1. aqueous [In(CH3N5)(OH)(H2O)4]²⁺, octahedral, singlet, ligand bound by 1 ring N, protonated at ring N; ligand, in any protonation state: 5-aminotetrazolate: B3LYP-D4/C-PCM with no outer waters bond length from In to the ligand's ring N 2.227 Å, bond length from In to hydroxide 2.064 Å, shortest bond length from In to water 2.244 Å, longest bond length from In to water 2.251 Å